When a neutral missing Sc atom (v_Sc) (14-fold site) in Sc5Ge2Te2 (Cmce, orthorhombic) (36-atom cell, from the pure elements) is calculated with PET-OMat-S (machine-learned potential), the defect formation enthalpy ΔHf is 1.33 eV.
When Sn replacing As (Sn_As) (9-fold site) in SrRh6As4 (P-6m2, hexagonal) (1 in 12) is calculated with mBEEF (remark: doubtful: it includes the strain energy of another functional's geometry), the substitutional energy is 0.51 eV.